First-principles data

Calculations on RbCdIrI2Br2Cl2 in P1 with LDA (remark: doubtful: it includes the strain energy of another functional's geometry) yield an E_mix (ref. RbCdIrBr4Cl2 and RbCdIrI4Cl2, both C2) of -5.205 meV/atom.